{"formula": "amorphous SiO2 surface with F at an areal density of 4.1 atoms/nm²", "case": "surface O atom (bonded to 2 Si, and to Al of the adsorbate; 0.6 Å below the adsorbate-free surface's top heavy atom) beside intact adsorbed AlCl3, adsorption density 0.69 nm⁻²", "xc": "r2SCAN+rVV10", "remark": "one small patch, and a learned potential made the glass; the surface is metastable, as it has a lower form", "length of the shortest oxygen–silicon bond [Å]": 1.68, "max. O-Si bond distance [Å]": 1.70, "O–Al(ads) bond length [Å]": 1.97}